First-principles data

We ran LDA+U on WVO4 (Cmmm) (spins ferromagnetic) and found that its magnetic moment is 0.39 μB per atom.
We ran rev-vdW-DF2 on RhAsF (P3m1) (at a pressure of 2 GPa) and found that its N(E) within ~0.2 eV of E<sub>F</sub> is 0.821 states/eV per atom and its mean Fermi velocity ⟨v<sub>F</sub>⟩ is 2.465 10⁵ m/s.
When Y<sub>2</sub>TaNbO<sub>8</sub> (P2) (at a pressure of 12 GPa) is calculated with PBE0@PBE, the calculated E<sub>g</sub> (direct) is 6.638 eV.
When Ge<sub>2</sub>Sn<sub>2</sub>S<sub>2</sub>TeSe (Pmm2) is calculated with MACE-MPA-0 (machine-learned potential), the frequency of the lowest Γ-point optical mode (negative values denote imaginary frequencies) is -130.4 cm⁻¹.
When PtPdSi2 (P21/m) is calculated with PBEsol, the cell length a is 5.542 Å, the b lattice parameter is 3.562 Å, the length of lattice vector c is 5.967 Å, the mass density is 10.08 g/cm³, the mean nearest-neighbour (NN) spacing is 2.425 Å and the β angle of the conventional unit cell is 90.13 deg.
When ordered Si<sub>0.5</sub>Ge<sub>0.5</sub> (R-3m) (+1.5% [0001] uniaxial strain, lateral dimensions fixed) is calculated with Tersoff (force field), the E<sub>strain</sub> is 2.622 meV atom⁻¹ and the tension-positive uniaxial stress is 2.598 GPa.
When MoSSe (P-6m2) is calculated with HSE06, the calculated E<sub>g</sub> (direct) is 1.239 eV.
When SrCdDySbO<sub>6</sub> (F-43m) is calculated with PBE, the ΔE<sub>f</sub> is -2.07 eV/atom.
We ran MACE-MPA-0 (machine-learned potential) on LiMgPdSn-type RuFeCoSi and found that its longitudinal sound speed in the polycrystalline material is 6.704 km/s, its aggregate shear-wave velocity V<sub>S</sub> is 3.457 km/s and its θ<sub>D</sub> from elastic constants is 500.9 K.
We ran vdW-DF-cx on NbMoSe<sub>2</sub>Te<sub>2</sub> (P-6m2) and found that its V/N is 23.3 Å3/atom.
We ran PBEsol on BaSrTi2O6 (P4/mmm) (+1.2% uniaxial strain along [100]) and found that its V/N is 12.2 Å3/atom.
When TiNiSi<sub>2</sub> (Pmn2<sub>1</sub>) is calculated with PBE, the V/N is 13.1 Å3/atom.